Computed values

1. amorphous In-Ga-Zn oxide (In:Ga:Zn = 2:3:1), Ga atom (neighbours O at 1.88, 1.92, 1.94 and 2.00 Å; H at 1.61 Å; nearest metal Ga at 2.99 Å; 1.61 Å from the defect) at an O vacancy holding one H (charge -1; as H on metal; the missing O was bonded to 1 In, 2 Ga and 1 Zn; nearest metals In at 1.6 Å, Ga at 2.0 Å, Ga at 2.1 Å, Zn at 2.7 Å and Ga at 3.5 Å): r2SCAN (remark: not checked against measurements; a learned potential made the glass; it may ionize in a larger cell; metals trap two of the electrons, and in HSE06 such forms are almost never as stable as charge +1; without the cell's charged background, about 0.2 eV higher per unit of positive charge; with the core hole its sign may differ) initial-state Ga 1s binding energy relative to the average for gallium in the defect-free film -0.12 eV, initial-state gallium 1s core-electron binding energy minus that of the same atom without the defect -0.36 eV
2. In-Ga-Zn oxide (amorphous, 1:1:2 metal atomic ratio), Ga atom (bonded to 4 O; 2.97 Å from the defect) at an O vacancy (charge +2; the missing O was bonded to 2 Ga and 1 Zn; nearest metals Zn at 2.6 Å, Ga at 2.9 Å, Ga at 3.0 Å, Zn at 3.1 Å and Zn at 3.2 Å): r2SCAN (remark: not checked against measurements; a learned potential made the glass; includes a lasting rearrangement of the glass; without the cell's charged background, about 0.2 eV higher per unit of positive charge; with the core hole its sign may differ) initial-state Ga 1s binding energy relative to the average for gallium in the defect-free film 0.63 eV, initial-state gallium 1s core-electron binding energy minus that of the same atom without the defect 0.26 eV
3. amorphous Ga2O3, Ga atom (bonded to 4 O; 3.69 Å from the defect) at an O vacancy with one H 2.5 Å away (charge -1; as H on metal; the missing O was bonded to 3 Ga; the metals nearest to the vacant site are Ga at 1.1 Å, Ga at 1.6 Å, Ga at 2.5 Å, Ga at 3.1 Å and Ga at 3.4 Å): r2SCAN (remark: not checked against measurements; a learned potential made the glass; metals trap two of the electrons; without the cell's charged background, about 0.2 eV higher per unit of positive charge; with the core hole its sign may differ) initial-state Ga 1s binding energy relative to the average for gallium in the defect-free film 0.21 eV, initial-state gallium 1s core-electron binding energy minus that of the same atom without the defect 0.02 eV
4. In-Ga-Zn oxide (amorphous, 1:2:1 metal atomic ratio), Ga atom (bonded to 5 O; 3.70 Å from the defect) at interstitial H (charge -1; as a hydroxyl; nearest metals Zn at 2.2 Å, Ga at 2.2 Å, In at 2.7 Å, Zn at 2.8 Å and Ga at 3.1 Å): r2SCAN (remark: not checked against measurements; a learned potential made the glass; metals trap two of the electrons, and in HSE06 such forms are almost never as stable as charge +1; without the cell's charged background, about 0.2 eV higher per unit of positive charge; with the core hole its sign may differ) initial-state Ga 1s binding energy relative to the average for gallium in the defect-free film -0.31 eV, initial-state gallium 1s core-electron binding energy minus that of the same atom without the defect 0.04 eV
5. amorphous Ga-Zn mixed oxide with a molar Ga-to-Zn ratio of 5:1, Ga atom (bonded to 5 O; 3.15 Å from the defect) at interstitial H (charge -1; as a hydroxyl; nearest metals Ga at 2.3 Å, Ga at 2.3 Å, Zn at 3.0 Å, Ga at 3.0 Å and Ga at 3.1 Å): r2SCAN (remark: not checked against measurements; a learned potential made the glass; the structure isn't a minimum in HSE06; metals trap two of the electrons; without the cell's charged background, about 0.2 eV higher per unit of positive charge; with the core hole its sign may differ) initial-state Ga 1s binding energy relative to the average for gallium in the defect-free film -0.24 eV, initial-state gallium 1s core-electron binding energy minus that of the same atom without the defect -0.08 eV
6. amorphous In-Ga-Zn oxide (In:Ga:Zn = 2:1:2), Ga atom (bonded to 4 O; 3.43 Å from the defect) at an O vacancy with one H 2.2 Å away (charge -1; as H on metal; the missing O was bonded to 2 In and 1 Zn; the metals nearest to the vacant site are Zn at 1.7 Å, In at 2.0 Å, In at 2.4 Å, Zn at 2.9 Å and Ga at 3.5 Å): r2SCAN (remark: not checked against measurements; a learned potential made the glass; metals trap two of the electrons, and in HSE06 such forms are almost never as stable as charge +1; without the cell's charged background, about 0.2 eV higher per unit of positive charge; with the core hole its sign may differ) initial-state Ga 1s binding energy relative to the average for gallium in the defect-free film -0.27 eV, initial-state gallium 1s core-electron binding energy minus that of the same atom without the defect 0.27 eV
7. amorphous In-Ga oxide (In:Ga = 1:5), Ga atom (bonded to 5 O; to 4 O without the defect; 3.55 Å from the defect) at an O vacancy holding two H (charge 0; as two H on metals; the missing O was bonded to 1 In and 2 Ga; nearest metals Ga at 2.0 Å, In at 2.0 Å, Ga at 2.4 Å, Ga at 3.0 Å and Ga at 3.2 Å): r2SCAN (remark: not checked against measurements; a learned potential made the glass; with the core hole its sign may differ) initial-state Ga 1s binding energy relative to the average for gallium in the defect-free film -0.34 eV, initial-state gallium 1s core-electron binding energy minus that of the same atom without the defect -0.59 eV
8. amorphous Ga-Zn mixed oxide with a molar Ga-to-Zn ratio of 1:1, Ga atom (with a share of the trapped electrons; neighbours O at 1.88, 1.90 and 1.91 Å; nearest metal Ga at 2.41 Å; 4.21 Å from the defect) at interstitial H (charge -1; as a hydroxyl; nearest metals Zn at 2.2 Å, Zn at 2.5 Å, Ga at 2.7 Å, Ga at 2.8 Å and Ga at 3.0 Å): r2SCAN (remark: not checked against measurements; a learned potential made the glass; metals trap two of the electrons; without the cell's charged background, about 0.2 eV higher per unit of positive charge; with the core hole its sign may differ) initial-state Ga 1s binding energy relative to the average for gallium in the defect-free film -0.36 eV, initial-state gallium 1s core-electron binding energy minus that of the same atom without the defect -0.15 eV
9. amorphous In-Ga-Zn oxide (In:Ga:Zn = 1:4:1), Ga atom (with a share of the trapped electrons; neighbours O at 1.84, 1.92 and 2.01 Å; nearest metal In at 2.61 Å; 2.63 Å from the defect) at interstitial H (charge -1; as a hydroxyl; nearest metals Ga at 2.5 Å, Ga at 2.6 Å, In at 2.8 Å, Ga at 2.8 Å and Ga at 3.6 Å): r2SCAN (remark: not checked against measurements; a learned potential made the glass; metals trap two of the electrons, and in HSE06 such forms are almost never as stable as charge +1; without the cell's charged background, about 0.2 eV higher per unit of positive charge; with the core hole its sign may differ) initial-state Ga 1s binding energy relative to the average for gallium in the defect-free film -0.07 eV, initial-state gallium 1s core-electron binding energy minus that of the same atom without the defect -0.04 eV
10. In-Ga-Zn oxide (amorphous, 1:3:2 metal atomic ratio), Ga atom (bonded to 4 O; 3.89 Å from the defect) at an O vacancy (charge 0; the missing O was bonded to 3 Ga; nearest metals Ga at 1.6 Å, Ga at 2.5 Å, Zn at 2.6 Å, Ga at 2.6 Å and Ga at 3.3 Å): r2SCAN (remark: not checked against measurements; a learned potential made the glass; with the core hole its sign may differ) initial-state Ga 1s binding energy relative to the average for gallium in the defect-free film 0.24 eV, initial-state gallium 1s core-electron binding energy minus that of the same atom without the defect 0.23 eV
11. amorphous In-Ga mixed oxide with a molar In-to-Ga ratio of 1:1, Ga atom (bonded to 5 O; 3.55 Å from the defect) at an O vacancy (charge +2; the missing O was bonded to 2 In and 1 Ga; nearest metals In at 1.9 Å, In at 2.3 Å, Ga at 2.6 Å, Ga at 3.1 Å and In at 3.2 Å): r2SCAN (remark: not checked against measurements; a learned potential made the glass; without the cell's charged background, about 0.2 eV higher per unit of positive charge; with the core hole its sign may differ) initial-state Ga 1s binding energy relative to the average for gallium in the defect-free film -0.26 eV, initial-state gallium 1s core-electron binding energy minus that of the same atom without the defect 0.02 eV
12. amorphous Ga-Zn oxide (Ga:Zn = 1:2), Ga atom (bonded to 4 O; to 5 O without the defect; 2.51 Å from the defect) at an O vacancy (charge +2; the missing O was bonded to 2 Ga and 2 Zn; nearest metals Zn at 2.1 Å, Ga at 2.5 Å, Ga at 2.6 Å, Ga at 2.6 Å and Zn at 2.7 Å): r2SCAN (remark: not checked against measurements; a learned potential made the glass; without the cell's charged background, about 0.2 eV higher per unit of positive charge; with the core hole its sign may differ) initial-state Ga 1s binding energy relative to the average for gallium in the defect-free film -0.19 eV, initial-state gallium 1s core-electron binding energy minus that of the same atom without the defect -0.34 eV
13. amorphous In-Ga mixed oxide with a molar In-to-Ga ratio of 3:1, Ga atom (neighbours O at 1.84, 1.87, 1.91, 2.01 and 2.10 Å; nearest metal In at 3.04 Å; 2.38 Å from the defect) at an O vacancy (charge +2; the missing O was bonded to 3 In and 1 Ga; nearest metals In at 2.1 Å, Ga at 2.4 Å, In at 2.5 Å, In at 2.7 Å and Ga at 3.3 Å): r2SCAN (remark: not checked against measurements; a learned potential made the glass; without the cell's charged background, about 0.2 eV higher per unit of positive charge; with the core hole its sign may differ) initial-state Ga 1s binding energy relative to the average for gallium in the defect-free film 0.16 eV, initial-state gallium 1s core-electron binding energy minus that of the same atom without the defect 0.47 eV
14. amorphous Ga-Zn mixed oxide with a molar Ga-to-Zn ratio of 1:5, Ga atom (bonded to 4 O; to 5 O without the defect; 3.08 Å from the defect) at an O vacancy holding one H (charge -1; as H on metal; the missing O was bonded to 1 Ga and 3 Zn; nearest metals Ga at 1.6 Å, Zn at 1.8 Å, Zn at 2.1 Å, Zn at 2.7 Å and Ga at 3.2 Å): r2SCAN (remark: not checked against measurements; a learned potential made the glass; metals trap two of the electrons, and in HSE06 such forms are almost never as stable as charge +1; without the cell's charged background, about 0.2 eV higher per unit of positive charge; with the core hole its sign may differ) initial-state Ga 1s binding energy relative to the average for gallium in the defect-free film 0.05 eV, initial-state gallium 1s core-electron binding energy minus that of the same atom without the defect -0.17 eV
15. amorphous In-Ga mixed oxide with a molar In-to-Ga ratio of 2:1, Ga atom (neighbours O at 1.82, 1.82, 1.89 and 1.89 Å; nearest metal In at 3.14 Å; 2.32 Å from the defect) at interstitial H (charge +1; as a hydroxyl; nearest metals Ga at 2.3 Å, In at 2.4 Å, Ga at 2.6 Å, In at 3.0 Å and In at 3.4 Å): r2SCAN (remark: not checked against measurements; a learned potential made the glass; without the cell's charged background, about 0.2 eV higher per unit of positive charge; with the core hole its sign may differ) initial-state Ga 1s binding energy relative to the average for gallium in the defect-free film 0.11 eV, initial-state gallium 1s core-electron binding energy minus that of the same atom without the defect 0.25 eV
16. In-Ga-Zn oxide (amorphous, 2:1:1 metal atomic ratio), Ga atom (with a share of the trapped electrons; neighbours O at 1.85, 1.87 and 1.90 Å; nearest metal In at 2.80 Å; 1.52 Å from the defect) at an O vacancy with one H 2.1 Å away (charge -1; as H on metal; the missing O was bonded to 2 In and 1 Ga; the metals nearest to the vacant site are Ga at 1.5 Å, In at 1.7 Å, In at 2.3 Å, Ga at 3.8 Å and In at 3.9 Å): r2SCAN (remark: not checked against measurements; a learned potential made the glass; metals trap two of the electrons, and in HSE06 such forms are almost never as stable as charge +1; without the cell's charged background, about 0.2 eV higher per unit of positive charge; with the core hole its sign may differ) initial-state Ga 1s binding energy relative to the average for gallium in the defect-free film 0.16 eV, initial-state gallium 1s core-electron binding energy minus that of the same atom without the defect 0.32 eV
17. amorphous In-Ga-Zn oxide (In:Ga:Zn = 10:1:1), Ga atom (bonded to 4 O; 3.90 Å from the defect) at an O vacancy (charge +2; the missing O was bonded to 2 In and 1 Zn; nearest metals In at 2.4 Å, Zn at 2.5 Å, In at 2.6 Å, In at 3.3 Å and In at 3.6 Å): r2SCAN (remark: not checked against measurements; a learned potential made the glass; the structure isn't a minimum in HSE06; includes a lasting rearrangement of the glass; without the cell's charged background, about 0.2 eV higher per unit of positive charge; with the core hole its sign may differ) initial-state Ga 1s binding energy relative to the average for gallium in the defect-free film -0.21 eV, initial-state gallium 1s core-electron binding energy minus that of the same atom without the defect 0.10 eV
18. In-Ga-Zn oxide (amorphous, 1:1:4 metal atomic ratio), Ga atom (with a share of the trapped electrons; neighbours O at 1.86, 1.88 and 1.96 Å; nearest metal Zn at 2.46 Å; 1.83 Å from the defect) at an O vacancy holding one H (charge -1; as H on metal; the missing O was bonded to 1 Ga and 2 Zn; nearest metals Zn at 1.4 Å, Ga at 1.8 Å, Zn at 2.0 Å, Zn at 3.4 Å and In at 3.6 Å): r2SCAN (remark: not checked against measurements; a learned potential made the glass; it may ionize in a larger cell; metals trap two of the electrons, and in HSE06 such forms are almost never as stable as charge +1; without the cell's charged background, about 0.2 eV higher per unit of positive charge; with the core hole its sign may differ) initial-state Ga 1s binding energy relative to the average for gallium in the defect-free film -0.68 eV, initial-state gallium 1s core-electron binding energy minus that of the same atom without the defect -0.15 eV
19. In-Ga-Zn oxide (amorphous, 2:1:3 metal atomic ratio), Ga atom (bonded to 4 O; 3.46 Å from the defect) at interstitial H (charge -1; as a hydroxyl; nearest metals Zn at 2.3 Å, Zn at 2.3 Å, Zn at 2.5 Å, Zn at 2.6 Å and Zn at 2.8 Å): r2SCAN (remark: not checked against measurements; a learned potential made the glass; metals trap two of the electrons, and in HSE06 such forms are almost never as stable as charge +1; includes a lasting rearrangement of the glass; without the cell's charged background, about 0.2 eV higher per unit of positive charge; with the core hole its sign may differ) initial-state Ga 1s binding energy relative to the average for gallium in the defect-free film -0.20 eV, initial-state gallium 1s core-electron binding energy minus that of the same atom without the defect 0.00 eV
20. In-Ga-Zn oxide (amorphous, 5:1:3 metal atomic ratio), Ga atom (bonded to 4 O; 3.62 Å from the defect) at an O vacancy (charge 0; the missing O was bonded to 3 In and 1 Zn; nearest metals Zn at 1.7 Å, In at 2.0 Å, In at 2.2 Å, In at 2.8 Å and Zn at 3.0 Å): r2SCAN (remark: not checked against measurements; a learned potential made the glass; it may ionize in a larger cell; with the core hole its sign may differ) initial-state Ga 1s binding energy relative to the average for gallium in the defect-free film 0.18 eV, initial-state gallium 1s core-electron binding energy minus that of the same atom without the defect -0.12 eV
21. In-Ga-Zn oxide (amorphous, 3:1:2 metal atomic ratio), Ga atom (bonded to 4 O; 3.94 Å from the defect) at an O vacancy holding one H (charge -1; as H on metal; the missing O was bonded to 3 In; nearest metals In at 1.9 Å, In at 2.2 Å, In at 2.2 Å, Zn at 3.5 Å and Zn at 3.5 Å): r2SCAN (remark: not checked against measurements; a learned potential made the glass; it may ionize in a larger cell; metals trap two of the electrons, and in HSE06 such forms are almost never as stable as charge +1; includes a lasting rearrangement of the glass; without the cell's charged background, about 0.2 eV higher per unit of positive charge; with the core hole its sign may differ) initial-state Ga 1s binding energy relative to the average for gallium in the defect-free film 0.46 eV, initial-state gallium 1s core-electron binding energy minus that of the same atom without the defect 0.05 eV
22. low-density a-InGaZnO₄ model with ρ = 5.53 g·cm⁻³, Ga atom (bonded to 4 O; 3.00 Å from the defect) at an O vacancy with one H 2.7 Å away (charge -1; as H on metal; the missing O was bonded to 2 In and 1 Zn; the metals nearest to the vacant site are Zn at 1.7 Å, In at 1.7 Å, In at 2.3 Å, Zn at 3.2 Å and In at 3.3 Å): r2SCAN (remark: not checked against measurements; a learned potential made the glass; metals trap two of the electrons, and in HSE06 such forms are almost never as stable as charge +1; without the cell's charged background, about 0.2 eV higher per unit of positive charge; with the core hole its sign may differ) initial-state Ga 1s binding energy relative to the average for gallium in the defect-free film -0.01 eV, initial-state gallium 1s core-electron binding energy minus that of the same atom without the defect -0.01 eV
23. In-Ga-Zn oxide (amorphous, 1:3:6 metal atomic ratio), Ga atom (bonded to 4 O; 3.49 Å from the defect) at interstitial H (charge +1; as a hydroxyl; nearest metals Zn at 2.3 Å, Zn at 2.4 Å, Zn at 2.5 Å, Ga at 2.8 Å and Zn at 2.8 Å): r2SCAN (remark: not checked against measurements; a learned potential made the glass; without the cell's charged background, about 0.2 eV higher per unit of positive charge; with the core hole its sign may differ) initial-state Ga 1s binding energy relative to the average for gallium in the defect-free film 0.11 eV, initial-state gallium 1s core-electron binding energy minus that of the same atom without the defect 0.03 eV
24. In-Ga-Zn oxide (amorphous, 3:2:1 metal atomic ratio), Ga atom (neighbours O at 1.85, 1.91, 2.04 and 2.09 Å; H at 1.62 Å; nearest metal In at 3.07 Å; 1.62 Å from the defect) at an O vacancy holding one H (charge -1; as H on metal; the missing O was bonded to 2 In and 1 Ga; nearest metals Ga at 1.9 Å, In at 2.3 Å, In at 2.3 Å, In at 3.3 Å and In at 3.5 Å): r2SCAN (remark: not checked against measurements; a learned potential made the glass; it may ionize in a larger cell; metals trap two of the electrons, and in HSE06 such forms are almost never as stable as charge +1; without the cell's charged background, about 0.2 eV higher per unit of positive charge; with the core hole its sign may differ) initial-state Ga 1s binding energy relative to the average for gallium in the defect-free film 0.01 eV, initial-state gallium 1s core-electron binding energy minus that of the same atom without the defect 0.45 eV
25. In-Ga-Zn oxide (amorphous, 4:1:1 metal atomic ratio), Ga atom (bonded to 4 O; 3.98 Å from the defect) at an O vacancy (charge 0; the missing O was bonded to 2 In, 1 Ga and 1 Zn; nearest metals Zn at 1.7 Å, Ga at 1.7 Å, In at 2.4 Å, In at 2.4 Å and Ga at 3.3 Å): r2SCAN (remark: not checked against measurements; a learned potential made the glass; with the core hole its sign may differ) initial-state Ga 1s binding energy relative to the average for gallium in the defect-free film -0.04 eV, initial-state gallium 1s core-electron binding energy minus that of the same atom without the defect 0.10 eV
26. amorphous In-Ga mixed oxide with a molar In-to-Ga ratio of 1:2, Ga atom (bonded to 5 O; 2.70 Å from the defect) at an O vacancy holding two H (charge 0; as two H on metals; the missing O was bonded to 3 Ga; nearest metals Ga at 1.9 Å, Ga at 2.3 Å, Ga at 2.4 Å, Ga at 2.9 Å and Ga at 3.0 Å): r2SCAN (remark: not checked against measurements; a learned potential made the glass; with the core hole its sign may differ) initial-state Ga 1s binding energy relative to the average for gallium in the defect-free film 0.19 eV, initial-state gallium 1s core-electron binding energy minus that of the same atom without the defect -0.10 eV
27. amorphous In-Ga-Zn oxide (In:Ga:Zn = 3:1:1), Ga atom (bonded to 4 O; to 5 O without the defect; 3.98 Å from the defect) at interstitial H (charge -1; as H on metal; nearest metals Ga at 1.8 Å, In at 1.9 Å, Zn at 3.0 Å, In at 3.4 Å and In at 3.4 Å): r2SCAN (remark: not checked against measurements; a learned potential made the glass; usually not the lowest form at this charge; without the cell's charged background, about 0.2 eV higher per unit of positive charge; with the core hole its sign may differ) initial-state Ga 1s binding energy relative to the average for gallium in the defect-free film -0.21 eV, initial-state gallium 1s core-electron binding energy minus that of the same atom without the defect -0.25 eV
28. amorphous Ga-Zn mixed oxide with a molar Ga-to-Zn ratio of 2:1, Ga atom (bonded to 4 O; 3.10 Å from the defect) at an O vacancy holding two H (charge +2; as one H on metal and a hydroxyl; the missing O was bonded to 2 Ga and 1 Zn; nearest metals Ga at 1.7 Å, Zn at 2.0 Å, Ga at 2.5 Å, Zn at 2.9 Å and Ga at 3.1 Å): r2SCAN (remark: not checked against measurements; a learned potential made the glass; includes a lasting rearrangement of the glass; without the cell's charged background, about 0.2 eV higher per unit of positive charge; with the core hole its sign may differ) initial-state Ga 1s binding energy relative to the average for gallium in the defect-free film -0.25 eV, initial-state gallium 1s core-electron binding energy minus that of the same atom without the defect -0.05 eV